Relaxed structures from a DFT study of HCO adsorbed on Ru(0001) precovered with 1.3 (Cp) per nm²

They can include metastable forms and reference structures, such as a clean host or a free molecule. Learned potentials proposed many of the starting structures, and made any amorphous part.

A slab (C11H11ORu100), relaxed in rev-vdW-DF2 with the first 50 atoms held:
123
Lattice="13.5531 0 0 -6.7765 11.7373 0 0 0 22.5" pbc="T T F"
Ru 0 1.565 6
Ru 2.711 1.565 6
Ru 5.421 1.565 6
Ru 8.132 1.565 6
Ru 10.842 1.565 6
Ru -1.355 3.912 6
Ru 1.355 3.912 6
Ru 4.066 3.912 6
Ru 6.777 3.912 6
Ru 9.487 3.912 6
Ru -2.711 6.26 6
Ru 0 6.26 6
Ru 2.711 6.26 6
Ru 5.421 6.26 6
Ru 8.132 6.26 6
Ru -4.066 8.607 6
Ru -1.355 8.607 6
Ru 1.355 8.607 6
Ru 4.066 8.607 6
Ru 6.776 8.607 6
Ru -5.421 10.955 6
Ru -2.711 10.955 6
Ru 0 10.955 6
Ru 2.711 10.955 6
Ru 5.421 10.955 6
Ru 1.355 0.782 8.138
Ru 4.066 0.782 8.138
Ru 6.777 0.782 8.138
Ru 9.487 0.782 8.138
Ru 12.198 0.782 8.138
Ru 0 3.13 8.138
Ru 2.711 3.13 8.138
Ru 5.421 3.13 8.138
Ru 8.132 3.13 8.138
Ru 10.843 3.13 8.138
Ru -1.355 5.477 8.138
Ru 1.355 5.477 8.138
Ru 4.066 5.477 8.138
Ru 6.777 5.477 8.138
Ru 9.487 5.477 8.138
Ru -2.711 7.825 8.138
Ru 0 7.825 8.138
Ru 2.711 7.825 8.138
Ru 5.421 7.825 8.138
Ru 8.132 7.825 8.138
Ru -4.066 10.172 8.138
Ru -1.355 10.172 8.138
Ru 1.355 10.172 8.138
Ru 4.066 10.172 8.138
Ru 6.777 10.172 8.138
Ru -0.004 1.564 10.28
Ru 2.702 1.57 10.265
Ru 5.421 1.562 10.258
Ru 8.139 1.563 10.273
Ru 10.846 1.56 10.272
Ru -1.357 3.915 10.27
Ru 1.348 3.917 10.288
Ru 4.061 3.912 10.274
Ru 6.784 3.91 10.274
Ru 9.487 3.918 10.288
Ru -2.713 6.261 10.27
Ru 0.001 6.256 10.263
Ru 2.705 6.255 10.268
Ru 5.423 6.26 10.257
Ru 8.135 6.255 10.275
Ru -4.062 8.599 10.278
Ru -1.351 8.606 10.286
Ru 1.36 8.608 10.278
Ru 4.064 8.613 10.258
Ru 6.77 8.603 10.277
Ru -5.423 10.956 10.276
Ru -2.703 10.964 10.267
Ru 0.003 10.958 10.28
Ru 2.709 10.962 10.256
Ru 5.417 10.961 10.27
Ru 1.327 0.786 12.335
Ru 9.516 0.796 12.33
Ru 12.196 0.802 12.337
Ru 0 3.127 12.339
Ru 8.178 3.107 12.323
Ru 10.848 3.129 12.342
Ru 2.667 3.16 12.338
Ru 5.437 3.151 12.348
Ru -1.355 5.476 12.338
Ru 1.332 5.46 12.335
Ru 4.058 5.456 12.327
Ru -2.67 7.835 12.339
Ru -0.018 7.818 12.332
Ru -1.343 10.128 12.322
Ru -4.06 10.161 12.342
Ru 1.344 10.188 12.319
Ru 6.804 10.214 12.338
Ru 4.057 0.767 12.364
Ru 6.786 0.781 12.428
Ru 6.765 5.471 12.378
Ru 9.533 5.455 12.414
Ru 2.691 7.821 12.362
Ru 5.408 7.835 12.352
Ru 8.15 7.836 12.412
Ru 4.062 10.184 12.429
H -5.391 9.409 13.464
C 8.14 6.253 13.784
C 4.32 2.159 14.443
C 4.516 0.726 14.499
C 6.629 1.772 14.539
C 5.608 2.83 14.484
C 3.977 7.366 14.454
C 2.801 8.207 14.505
C 5.17 8.189 14.487
C 3.279 9.598 14.55
C 4.712 9.589 14.544
C 5.973 0.499 14.552
H 3.382 2.647 14.732
H 3.969 6.308 14.739
H 7.635 1.948 14.924
H 2.679 10.418 14.946
H 5.326 10.394 14.948
H 3.803 0.054 14.98
H 5.755 3.796 14.973
O 8.041 6.19 14.983
H 1.864 7.89 14.965
H 6.094 7.854 14.963
H -0.368 11.329 14.97

A slab (C11H11ORu100), relaxed in rev-vdW-DF2 with the first 50 atoms held:
123
Lattice="13.5531 0 0 -6.7765 11.7373 0 0 0 22.5" pbc="T T F"
Ru 0 1.565 6
Ru 2.711 1.565 6
Ru 5.421 1.565 6
Ru 8.132 1.565 6
Ru 10.842 1.565 6
Ru -1.355 3.912 6
Ru 1.355 3.912 6
Ru 4.066 3.912 6
Ru 6.777 3.912 6
Ru 9.487 3.912 6
Ru -2.711 6.26 6
Ru 0 6.26 6
Ru 2.711 6.26 6
Ru 5.421 6.26 6
Ru 8.132 6.26 6
Ru -4.066 8.607 6
Ru -1.355 8.607 6
Ru 1.355 8.607 6
Ru 4.066 8.607 6
Ru 6.776 8.607 6
Ru -5.421 10.955 6
Ru -2.711 10.955 6
Ru 0 10.955 6
Ru 2.711 10.955 6
Ru 5.421 10.955 6
Ru 1.355 0.782 8.138
Ru 4.066 0.782 8.138
Ru 6.777 0.782 8.138
Ru 9.487 0.782 8.138
Ru 12.198 0.782 8.138
Ru 0 3.13 8.138
Ru 2.711 3.13 8.138
Ru 5.421 3.13 8.138
Ru 8.132 3.13 8.138
Ru 10.843 3.13 8.138
Ru -1.355 5.477 8.138
Ru 1.355 5.477 8.138
Ru 4.066 5.477 8.138
Ru 6.777 5.477 8.138
Ru 9.487 5.477 8.138
Ru -2.711 7.825 8.138
Ru 0 7.825 8.138
Ru 2.711 7.825 8.138
Ru 5.421 7.825 8.138
Ru 8.132 7.825 8.138
Ru -4.066 10.172 8.138
Ru -1.355 10.172 8.138
Ru 1.355 10.172 8.138
Ru 4.066 10.172 8.138
Ru 6.777 10.172 8.138
Ru -0.005 1.564 10.281
Ru 2.704 1.571 10.266
Ru 5.422 1.564 10.258
Ru 8.137 1.562 10.275
Ru 10.845 1.56 10.273
Ru -1.357 3.915 10.27
Ru 1.348 3.917 10.289
Ru 4.061 3.914 10.273
Ru 6.782 3.91 10.274
Ru 9.487 3.918 10.288
Ru -2.713 6.261 10.27
Ru 0 6.256 10.263
Ru 2.706 6.256 10.269
Ru 5.423 6.259 10.256
Ru 8.134 6.255 10.275
Ru -4.063 8.599 10.278
Ru -1.351 8.606 10.286
Ru 1.36 8.609 10.278
Ru 4.066 8.613 10.258
Ru 6.77 8.602 10.278
Ru -5.424 10.955 10.276
Ru -2.702 10.963 10.267
Ru 0.003 10.956 10.278
Ru 2.707 10.963 10.255
Ru 5.417 10.96 10.271
Ru 1.327 0.788 12.334
Ru 9.514 0.799 12.33
Ru 12.197 0.801 12.338
Ru 0 3.127 12.339
Ru 8.176 3.109 12.321
Ru 10.848 3.129 12.342
Ru 2.67 3.166 12.338
Ru -1.354 5.476 12.338
Ru 1.333 5.46 12.335
Ru 4.064 5.457 12.328
Ru -2.67 7.835 12.339
Ru -0.019 7.818 12.332
Ru -1.34 10.127 12.324
Ru -4.061 10.159 12.341
Ru 1.346 10.19 12.32
Ru 6.805 10.213 12.338
Ru 4.056 0.767 12.351
Ru 6.787 0.782 12.43
Ru 5.439 3.15 12.36
Ru 6.764 5.47 12.378
Ru 9.534 5.456 12.414
Ru 2.69 7.82 12.352
Ru 5.406 7.837 12.36
Ru 8.15 7.836 12.412
Ru 4.064 10.184 12.427
H -5.388 9.411 13.464
C 8.14 6.253 13.783
C 4.361 2.232 14.443
C 5.887 0.457 14.545
C 4.452 0.784 14.485
C 5.689 2.806 14.499
C 4.039 7.36 14.454
C 2.821 8.145 14.495
C 5.187 8.238 14.498
C 3.233 9.555 14.54
C 4.665 9.617 14.548
C 6.636 1.677 14.551
H 3.456 2.78 14.729
H 4.079 6.302 14.737
H 2.589 10.348 14.923
H -0.52 11.248 14.939
H 3.696 0.167 14.973
H 7.643 1.777 14.958
H 5.905 3.763 14.979
O 8.038 6.191 14.982
H 1.902 7.784 14.96
H 6.129 7.944 14.965
H 5.234 10.447 14.968

A slab (C11H11ORu100), relaxed in rev-vdW-DF2 with the first 50 atoms held:
123
Lattice="13.5531 0 0 -6.7765 11.7373 0 0 0 22.5" pbc="T T F"
Ru 0 1.565 6
Ru 2.711 1.565 6
Ru 5.421 1.565 6
Ru 8.132 1.565 6
Ru 10.842 1.565 6
Ru -1.355 3.912 6
Ru 1.355 3.912 6
Ru 4.066 3.912 6
Ru 6.777 3.912 6
Ru 9.487 3.912 6
Ru -2.711 6.26 6
Ru 0 6.26 6
Ru 2.711 6.26 6
Ru 5.421 6.26 6
Ru 8.132 6.26 6
Ru -4.066 8.607 6
Ru -1.355 8.607 6
Ru 1.355 8.607 6
Ru 4.066 8.607 6
Ru 6.776 8.607 6
Ru -5.421 10.955 6
Ru -2.711 10.955 6
Ru 0 10.955 6
Ru 2.711 10.955 6
Ru 5.421 10.955 6
Ru 1.355 0.782 8.138
Ru 4.066 0.782 8.138
Ru 6.777 0.782 8.138
Ru 9.487 0.782 8.138
Ru 12.198 0.782 8.138
Ru 0 3.13 8.138
Ru 2.711 3.13 8.138
Ru 5.421 3.13 8.138
Ru 8.132 3.13 8.138
Ru 10.843 3.13 8.138
Ru -1.355 5.477 8.138
Ru 1.355 5.477 8.138
Ru 4.066 5.477 8.138
Ru 6.777 5.477 8.138
Ru 9.487 5.477 8.138
Ru -2.711 7.825 8.138
Ru 0 7.825 8.138
Ru 2.711 7.825 8.138
Ru 5.421 7.825 8.138
Ru 8.132 7.825 8.138
Ru -4.066 10.172 8.138
Ru -1.355 10.172 8.138
Ru 1.355 10.172 8.138
Ru 4.066 10.172 8.138
Ru 6.777 10.172 8.138
Ru -5.428 10.954 10.242
Ru 0.003 1.572 10.274
Ru 2.717 1.566 10.265
Ru 5.421 1.565 10.282
Ru 8.131 1.554 10.269
Ru 10.832 1.566 10.259
Ru -1.339 3.913 10.252
Ru 1.353 3.917 10.286
Ru 4.069 3.914 10.275
Ru 6.773 3.914 10.283
Ru 9.495 3.917 10.274
Ru -2.697 6.254 10.271
Ru 0.001 6.257 10.256
Ru 2.713 6.265 10.276
Ru 5.418 6.261 10.272
Ru 8.13 6.263 10.28
Ru -4.066 8.612 10.284
Ru -1.36 8.606 10.275
Ru 1.362 8.61 10.285
Ru 4.064 8.602 10.282
Ru 6.775 8.6 10.278
Ru -2.714 10.957 10.266
Ru 0.002 10.958 10.27
Ru 2.709 10.95 10.264
Ru 5.415 10.955 10.276
Ru 6.79 0.778 12.329
Ru 12.192 0.771 12.335
Ru 5.444 3.147 12.334
Ru 8.091 3.146 12.319
Ru 0.03 3.187 12.336
Ru 2.704 3.167 12.329
Ru 1.366 5.477 12.343
Ru 4.063 5.476 12.339
Ru 6.776 5.479 12.343
Ru 9.454 5.47 12.322
Ru 0.045 7.844 12.324
Ru 2.717 7.824 12.348
Ru 5.434 7.825 12.342
Ru 8.099 7.802 12.329
Ru 4.059 10.128 12.327
Ru 6.755 10.137 12.326
Ru -1.315 10.181 12.323
Ru 1.336 10.165 12.334
Ru 1.376 0.796 12.354
Ru 4.094 0.792 12.427
Ru 9.48 0.777 12.429
Ru 10.835 3.136 12.366
Ru -2.715 7.818 12.356
Ru -4.07 10.169 12.37
Ru -1.356 5.52 12.453
C -1.747 6.251 14.25
C 11.844 2.298 14.437
O -2.419 7.32 14.421
C -5.015 11.053 14.447
C 10.421 0.435 14.528
C 1.84 0.77 14.476
C 11.835 0.839 14.462
C 3.275 1.107 14.532
C 10.489 2.79 14.506
C -3.684 10.49 14.492
C -2.745 11.628 14.534
C 9.604 1.611 14.552
H -0.839 2.899 14.728
H -5.904 10.49 14.751
H 3.643 2.053 14.931
H -3.46 9.524 14.948
H 3.327 11.2 14.908
H -1.735 11.543 14.935
H 12.608 0.269 14.98
H 1.098 1.378 14.999
H 8.598 1.646 14.969
H 10.221 3.74 14.97
H -1.408 5.752 15.189

A slab (C11H11ORu100), relaxed in rev-vdW-DF2 with the first 50 atoms held:
123
Lattice="13.5531 0 0 -6.7765 11.7373 0 0 0 22.5" pbc="T T F"
Ru 0 1.565 6
Ru 2.711 1.565 6
Ru 5.421 1.565 6
Ru 8.132 1.565 6
Ru 10.842 1.565 6
Ru -1.355 3.912 6
Ru 1.355 3.912 6
Ru 4.066 3.912 6
Ru 6.777 3.912 6
Ru 9.487 3.912 6
Ru -2.711 6.26 6
Ru 0 6.26 6
Ru 2.711 6.26 6
Ru 5.421 6.26 6
Ru 8.132 6.26 6
Ru -4.066 8.607 6
Ru -1.355 8.607 6
Ru 1.355 8.607 6
Ru 4.066 8.607 6
Ru 6.776 8.607 6
Ru -5.421 10.955 6
Ru -2.711 10.955 6
Ru 0 10.955 6
Ru 2.711 10.955 6
Ru 5.421 10.955 6
Ru 1.355 0.782 8.138
Ru 4.066 0.782 8.138
Ru 6.777 0.782 8.138
Ru 9.487 0.782 8.138
Ru 12.198 0.782 8.138
Ru 0 3.13 8.138
Ru 2.711 3.13 8.138
Ru 5.421 3.13 8.138
Ru 8.132 3.13 8.138
Ru 10.843 3.13 8.138
Ru -1.355 5.477 8.138
Ru 1.355 5.477 8.138
Ru 4.066 5.477 8.138
Ru 6.777 5.477 8.138
Ru 9.487 5.477 8.138
Ru -2.711 7.825 8.138
Ru 0 7.825 8.138
Ru 2.711 7.825 8.138
Ru 5.421 7.825 8.138
Ru 8.132 7.825 8.138
Ru -4.066 10.172 8.138
Ru -1.355 10.172 8.138
Ru 1.355 10.172 8.138
Ru 4.066 10.172 8.138
Ru 6.777 10.172 8.138
Ru -0.005 1.564 10.281
Ru 2.703 1.571 10.266
Ru 5.422 1.563 10.258
Ru 8.137 1.562 10.275
Ru 10.846 1.56 10.273
Ru -1.357 3.914 10.27
Ru 1.348 3.917 10.288
Ru 4.061 3.913 10.273
Ru 6.783 3.91 10.274
Ru 9.487 3.918 10.288
Ru -2.713 6.261 10.27
Ru 0.001 6.256 10.263
Ru 2.706 6.255 10.268
Ru 5.423 6.259 10.257
Ru 8.134 6.255 10.275
Ru -4.063 8.599 10.278
Ru -1.351 8.606 10.286
Ru 1.36 8.608 10.278
Ru 4.065 8.613 10.258
Ru 6.77 8.603 10.277
Ru -5.423 10.956 10.276
Ru -2.703 10.963 10.267
Ru 0.004 10.957 10.278
Ru 2.708 10.962 10.256
Ru 5.417 10.961 10.27
Ru 1.327 0.787 12.335
Ru 9.514 0.797 12.33
Ru 12.196 0.802 12.338
Ru 0 3.127 12.339
Ru 8.177 3.108 12.322
Ru 10.848 3.129 12.342
Ru 2.669 3.164 12.338
Ru -1.355 5.476 12.338
Ru 1.332 5.46 12.335
Ru 4.06 5.457 12.328
Ru -2.67 7.835 12.339
Ru -0.018 7.818 12.332
Ru -1.341 10.126 12.324
Ru -4.061 10.159 12.341
Ru 1.345 10.188 12.319
Ru 6.804 10.214 12.339
Ru 4.056 0.767 12.353
Ru 6.786 0.782 12.43
Ru 5.438 3.15 12.358
Ru 6.763 5.469 12.378
Ru 9.533 5.455 12.415
Ru 2.691 7.82 12.359
Ru 5.408 7.836 12.353
Ru 8.15 7.835 12.412
Ru 4.063 10.184 12.429
H -5.39 9.41 13.464
C 8.142 6.253 13.783
C 4.355 2.221 14.442
C 5.903 0.465 14.546
C 4.464 0.775 14.486
C 6.636 1.695 14.549
C 5.676 2.812 14.497
C 3.986 7.363 14.454
C 2.803 8.194 14.503
C 5.171 8.196 14.489
C 3.268 9.588 14.548
C 4.702 9.592 14.545
H 3.443 2.758 14.728
H 3.987 6.304 14.737
H 2.659 10.403 14.942
H -0.492 11.262 14.945
H 3.715 0.148 14.974
H 7.643 1.808 14.953
H 5.88 3.771 14.977
O 8.036 6.187 14.982
H 1.869 7.868 14.963
H 6.098 7.867 14.963
H 5.307 10.401 14.953
